Simulation summary

Crystal & Space group & Case & Method & Remark & Result & experiment \\
\hline
TlCuF3 & I4/mcm & - & HSE & doubtful: it includes the strain energy of another functional's geometry & formation energy per atom -1.63 eV per atom & - \\
Ba3SSe2 & C2/c & As on the S site, 1/6 substitution & GGA-PBEsol & - & total spin magnetic moment of the cell 1 μB & - \\
ZrPd2Cu & Pmmn & (100) surface, 9.1 Å film & rev-vdW-DF2 & - & density of states within about 0.2 eV of the Fermi energy 0.548 states/eV per atom & - \\
LaZn3N3 & P63/mmc & Ga on the Zn site (4-fold site), 1/18 substitution & r²SCAN & - & unit-cell parameter a 3.482 Å; unit cell dimension c 17.72 Å; mean dopant–neighbour distance over the 4 closest atoms 2.026 Å; relative variation of the volume per atom -0.389 % & - \\
Pb4SnS5 & C2/m & neutral Cu in an interstitial position, 30 atoms per supercell, pure elements as reference & rev-vdW-DF2 & doubtful: it includes the strain energy of another functional's geometry & formation enthalpy 1.81 eV & - \\
LaRhIn & P-62m & (10-10) facet, film 6.5 angstroms in thickness & MS0 & - & vacuum work function 2.77 eV & - \\
Au3Ag4 & Immm & (010) facet, film 6.1 angstroms in thickness & r²SCAN & doubtful & density of states within about 0.2 eV of the Fermi energy 0.339 states/eV per atom & - \\
Mn2FeNi & P4/mmm & Cu on the Fe site, 1/8 substitution & PBEsol+DMFT & - & maximum long-time d-shell magnetic moment in the paramagnetic phase 3.382 μB; maximum instantaneous local moment of a d shell 3.575 μB & - \\
KRuPb2O6 & P21/c & (010) facet, film 9.4 angstroms in thickness & GGA-PBEsol & - & net spin moment 0.12 μB/atom & - \\
Hf4GeC2Bi & P-6m2 & - & AM05 & - & calculated electronic band gap 0.00 eV & - \\
rutile (titanium dioxide) & - & Br on the O site, 3.12% Br doping & GGA-PBEsol & doubtful: the moment doesn't fit the electron count, so bands are partly filled on this k-mesh & calculated largest E_g near the Fermi energy 1.848 eV; calculated energy gap between occupied and unoccupied states 0.000 eV & undoped TiO2 (rutile, P42/mnm): band gap = 3.1 eV (bulk) \\
Ti3C2Si & P63/mmc & Zr on the Ti site (3-fold site), 1/24 substitution & HSEsol & - & density of states within about 0.4 eV of the Fermi energy 0.254 states/eV per atom & - \\
LiScC2O6 & R-3 & neutral C vacancy, 30-atom cell, from the pure elements & MACE-MPA-0 (machine-learned potential) & - & formation enthalpy 6.55 eV & - \\
Cs2PbF6 & P-3m1 & (10-10) surface, 11.1 Å film & mBEEF & - & ionization energy 7.99 eV & - \\
Al2AsSb & Pm & - & GGA-PBEsol & - & arithmetic mean of the Voigt and Reuss shear moduli 32.92 GPa; Young's modulus E in the Hill approximation 83.73 GPa; Poisson's ratio (Voigt–Reuss–Hill average) 0.272; empirically estimated Vickers hardness 4.971 GPa & - \\
GeSiO4 & P-421m & (001) surface, 16.7 Å film & DFT-LDA & - & EA 5.59 eV & - \\
PtNiCu2 & I-4m2 & - & GGA-PBEsol & - & arithmetic mean of the Voigt and Reuss shear moduli 70.33 GPa; Young's modulus E in the Hill approximation 190.1 GPa; elastic stiffness coefficient c11 264.4 GPa; elastic stiffness coefficient c12 186.0 GPa; elastic stiffness coefficient c13 186.9 GPa; elastic stiffness coefficient c33 267.4 GPa & - \\
HfZn3Ga3 & R-3m & - & GGA-PBEsol & - & elastic stiffness coefficient c33 155.0 GPa; elastic stiffness coefficient c44 36.49 GPa; Poisson's ratio (Voigt–Reuss–Hill average) 0.259; isotropic aggregate V_P 4.435 km s⁻¹; polycrystalline shear wave velocity 2.528 km s⁻¹; Debye characteristic temperature from elastic data 322.7 K & - \\
Sr2Zn3SnGe4 & P-4m2 & neutral Sr-on-Zn antisite defect (4-fold site), supercell of 30 atoms & GAM & - & density of states within about 0.4 eV of the Fermi energy 0.316 states/eV per atom & - \\
In2AlN2P & Imm2 & - & GGA-PBEsol & - & unit-cell parameter a 3.228 Å; b-axis lattice constant 4.979 Å; unit cell dimension c 10.50 Å; theoretical density 6.211 g/cm3; average distance from each atom to its closest neighbor 2.188 Å; shortest nearest-neighbor distance 1.951 Å & - \\
CdNiC2O6 & R-3 & - & revM11 & - & calculated largest E_g near the Fermi energy 10.94 eV; calculated energy gap between occupied and unoccupied states 10.94 eV; largest on-site spin moment 1.770 μB & - \\
Co4Ga3Ge & P4/mmm & (110) facet, film 4.0 angstroms in thickness & GGA-PBEsol & - & surface energy 1.66 J m⁻² & - \\
rutile vanadium dioxide & P42/mnm & - & r2SCAN+rVV10 & - & net spin moment 0.33 μB/atom & - \\
CaRhAl5 & P4/mmm & - & r²SCAN & - & density of states within about 0.4 eV of the Fermi energy 0.331 states/eV per atom & - \\